Sr₇H₁₂Br₂ [P-6] by r²SCAN -> largest shear thickness coupling k2 0.6 %, largest clamped film e31f 0.15 C/m², largest harvesting figure 0.27 GPa
MnAlSi [I4mm] by r²SCAN -> largest shear thickness coupling k2 3.1 %, largest clamped film e31f 1.60 C/m², largest harvesting figure 7.0 GPa
Ag₂La₂O₂TeS [P4mm] by r²SCAN -> largest shear thickness coupling k2 1.1 %, largest clamped film e31f 0.23 C/m², largest harvesting figure 0.28 GPa
V₄MgO₈ [Pm] by r2SCAN+U and HSE06 -> largest shear thickness coupling k2 3.4 %, largest clamped film e31f 1.42 C/m², largest harvesting figure 8.7 GPa
ZnCaSrSbAs [Cmc2₁] by r2SCAN+rVV10 and r2SCAN -> largest shear thickness coupling k2 12.2 %, largest clamped film e31f 1.07 C/m², largest harvesting figure 7.2 GPa
Zn₄SiS₆ [Cc] by r²SCAN -> largest shear thickness coupling k2 0.6 %, largest clamped film e31f 0.15 C/m², largest harvesting figure 0.25 GPa
Cd₂Mg₂Te₃Se [C2] by r2SCAN+rVV10 and r2SCAN -> largest shear thickness coupling k2 1.6 %, largest clamped film e31f 0.18 C/m², largest harvesting figure 0.4 GPa
Nd3FeO6 [Cmc21] by r2SCAN+U and HSE06 -> largest shear thickness coupling k2 1.1 %, largest clamped film e31f 0.31 C/m², largest harvesting figure 0.75 GPa
MnSr₂Ge₂O₇ [P-42₁m] by r2SCAN+U and HSE06 -> largest shear thickness coupling k2 0.0 %, largest clamped film e31f 0.08 C/m², largest harvesting figure 0.1 GPa
TaCuAg₂Te₄ [P-42m] by r2SCAN+rVV10 and r2SCAN -> largest shear thickness coupling k2 1.2 %, largest clamped film e31f 0.13 C/m², largest harvesting figure 0.24 GPa
SnAu₂BaSe₄ [C222₁] by r2SCAN+rVV10 and r2SCAN -> largest shear thickness coupling k2 0.2 %, largest clamped film e31f 0.07 C/m², largest harvesting figure 0.05 GPa
B₂SeS₂ [I4₁md] by r²SCAN -> largest shear thickness coupling k2 0.4 %, largest clamped film e31f 0.17 C/m², largest harvesting figure 0.46 GPa